rearranged form of amorphous HfO2 with F, then modified (O replaced by 2 F: 0.8 per nm²), recoil ejection of HfF from the surface, kick along the outward normal to the group HfF as a whole, which has 2 Hf-O and 5 Hf-F bonds to the surface and whose Hf lies 1.77 Å below the highest atom, 1.19 nm² cell at 0 K, one trajectory after a recoil of 16.41 eV by r²SCAN molecular dynamics (remark: may be off, as the trajectory didn't conserve energy well; a learned potential made the glass) → potential energy gained by the system at time 14.38 fs 1.56 eV, potential energy gained by the system at time 26.65 fs 3.43 eV, potential energy gained by the system at time 42.41 fs 5.06 eV, potential energy gained by the system at time 62.38 fs 6.15 eV, potential energy gained by the system at time 84.28 fs 6.57 eV, potential energy gained by the system at time 110.31 fs 8.32 eV
Si(100)-(2×1) surface with all dimers doubly occupied by F (one per dimer atom), one impact of a neutral 25 eV F atom, θi = 0°, b = 1.31 Å from Si at −2.5 Å and 0.63 Å from Si at −3.9 Å relative to the top, T_slab = 0 K, depth positive below the host's top atom and negative above by r²SCAN molecular dynamics (remark: one trajectory, not a mean) → potential energy gained by the system at time 542.8 fs 9.49 eV